First-principles data

formula, system, method, remark, result
"amorphous Si3N4 film surface with NH2 and NH site densities of 4.3 and 4.3 nm⁻², respectively", "reaction N-H* + PCl3 → N-PCl2* + HCl, surface cell area 1.16 nm²", optB88-vdW//r2SCAN+rVV10, r2SCAN+rVV10 missed its lab check on barriers; its edge-sharing tetrahedra may be unusually reactive; one patch of a glass that a learned potential made; the slab has a lower form, apparent barrier (transition state vs. separated reactants) -0.59 eV
non-crystalline Al2O3, "reaction Al-O + H2 → Al-H + H-O of one molecule with one Al-O bond, one scissile bond of 1.83 Å chosen for a low-energy transition state and product, 5 O around the attacked Al, 3 Al around the leaving O at 118° and 148° to the scissile bond", rev-vdW-DF2 on r2SCAN+rVV10 geometries, "barely checked against measurements; a learned potential made the glass; other bonds change too; probably about 0.2 eV too low, to judge by coupled cluster on molecules; the search is unsure in glasses with a metal; includes a lasting rearrangement of the glass", TS energy (relative to the isolated molecule and bare glass) 0.59 eV
bare Ru(0001), "reaction Hf(NEtMe)4 → Hf(NEtMe)3* + NEtMe* (Hf(NEtMe)4 = tetrakis(ethylmethylamido)hafnium) at a full inhibitor layer of butanethiol (bound by BuSH → C4H9S* + ½ H2; 5.7 per nm²), less one molecule per cell,, 1.57 nm² cell", r2SCAN+rVV10, "not checked against measurements; from a constrained structure, not a true saddle", "apparent barrier (transition state vs. separated reactants) 4.62 eV; reaction barrier from the adsorbed state 5.36 eV; ΔE_TS, inhibited minus uninhibited surface, each at its best site 7.71 eV"
amorphous SiO2 with 4.1 OH per nm², "reaction O-H* + MoO2Cl2 → O-MoO2Cl* + HCl at a full inhibitor layer of hexamethyldisilazane (bound by SiMe3(NHSiMe3) + H* → SiC3H9* + SiC3H11N; 2.8 per nm²), 1.45 nm² cell", HSE06-D3(BJ)//r2SCAN+rVV10, not checked against measurements; one patch of a glass that a learned potential made; the slab has a lower form, apparent barrier (transition state vs. separated reactants) 0.70 eV; reaction barrier from the adsorbed state 1.24 eV; energy of the adsorbed products relative to the separated reactants 0.00 eV; net reaction energy with reactants and products at infinite separation 0.20 eV
W(110) (clean surface), "reaction [C5H14NSi]* + SiH2(NEt2)2 → NEt2* + [C5H14NSi]SiH2(NEt2)* (SiH2(NEt2)2 = bis(diethylamino)silane) at a full inhibitor layer of (dimethylamino)trimethylsilane (bound by SiMe3(NMe2) → SiC5H14N* + ½ H2; 2.0 per nm²), surface cell area 1.48 nm²", rev-vdW-DF2//r2SCAN+rVV10, "not checked against measurements; from a constrained structure, not a true saddle", apparent barrier (transition state vs. separated reactants) 3.35 eV; reaction barrier from the adsorbed state 3.92 eV
Si44N62H26 supercell representing amorphous SiN:H with 20 at% H, "reaction Si-H + HBr → Si-Br + H2 of one molecule with one Si-H bond, one representative 1.47 Å bond, attacked Si coordinated by 1 H and 3 N, leaving H by 1 Si", PBE0-D3(BJ) on r2SCAN+rVV10 geometries, "barely checked against measurements; the glass is a bond-switching model; probably about 0.2 eV too low, to judge by coupled cluster on molecules; the highest of 2 saddles", TS energy (relative to the isolated molecule and bare glass) 1.22 eV; E_TS − E(lowest state of the molecule beside the bond) 0.87 eV
Cu(111) (clean surface), "reaction RuO4 → RuO3* + O* at a full inhibitor layer of ethanol (bound by EtOH → C2H5O* + ½ H2; 4.7 per nm²), less one molecule per cell,, surface cell area 1.48 nm²", rev-vdW-DF2//r2SCAN+rVV10, "not checked against measurements; an unconfirmed saddle; its electronic state is in doubt; the inhibitors move aside, over an unknown barrier", "apparent barrier (transition state vs. separated reactants) -2.26 eV; reaction barrier from the adsorbed state 0.53 eV; ΔE_TS, inhibited minus uninhibited surface, each at its best site -0.47 eV"
bare Co(0001), "reaction Ru(tmm)(CO)3 → Ru(tmm)(CO)2* + CO* (Ru(tmm)(CO)3 = tricarbonyl(trimethylenemethane)ruthenium) at a full inhibitor layer of 3-hexyne (bound by hexyne → C6H9* + ½ H2; 3.4 per nm²), 1.47 nm² cell", rev-vdW-DF2//r2SCAN+rVV10, not checked against measurements; the top may be a constrained point on the way into the layer, "apparent barrier (transition state vs. separated reactants) 2.17 eV; ΔE_TS, inhibited minus uninhibited surface, each at its best site 4.57 eV"
amorphous TiO2 film surface with an areal OH density of 4.1/nm², "reaction [C5H7O2]* + MoO2Cl2 → Cl* + [C5H7O2]MoO2Cl* at a full inhibitor layer of acetylacetone (enol) (bound by Hacac + OH* → C5H7O2* + H2O; 2.0 per nm²), less one molecule per cell,, surface cell area 1.46 nm²", HSE06-D3(BJ)//r2SCAN+rVV10, not checked against measurements; one patch of a glass that a learned potential made, apparent barrier (transition state vs. separated reactants) -0.16 eV; reaction barrier from the adsorbed state 1.05 eV; energy of the adsorbed products relative to the separated reactants -1.06 eV
amorphous Hf2Si2O5N2, "reaction Si-O + H2O → Si-OH + H-O of one molecule with one Si-O bond, at one 1.59 Å bond picked as typical, with the attacked Si bonded to 4 O, and the leaving O to 1 Si and 1 Hf at an angle of 129° to the bond", r2SCAN+rVV10, "barely checked against measurements; a learned potential made the glass; probably about 0.2 eV too low, to judge by coupled cluster on molecules; the search is unsure in glasses with a metal; the attacked bond doesn't fully break", TS energy (relative to the isolated molecule and bare glass) 1.97 eV
bare (100) face of TiN, "reaction Hf(NMe2)4 → C8H23HfN4* + H* (by C-H scission, on the surface's metal atoms; Hf(NMe2)4 = tetrakis(dimethylamido)hafnium) at a full inhibitor layer of acetic acid (bound by AcOH → C2H3O2* + ½ H2; 5.6 per nm²), surface cell area 1.78 nm²", r2SCAN+rVV10, "not checked against measurements; from a constrained structure, not a true saddle", "apparent barrier (transition state vs. separated reactants) 2.56 eV; ΔE_TS, inhibited minus uninhibited surface, each at its best site 4.62 eV"
non-crystalline La2Si2O7, "reaction La-O + H2O → La-OH + H-O of one molecule with one La-O bond, at one representative 2.51 Å La–O bond, attacked La coordinated by 7 O, leaving O by 1 Si and 2 La at 97° and 136° to that bond", r2SCAN on r2SCAN+rVV10 geometries, "barely checked against measurements; a learned potential made the glass; other bonds change too; probably about 0.2 eV too low, to judge by coupled cluster on molecules; the search is unsure in glasses with a metal", TS energy (relative to the isolated molecule and bare glass) 0.47 eV; E_TS − E(lowest state of the molecule beside the bond) 0.54 eV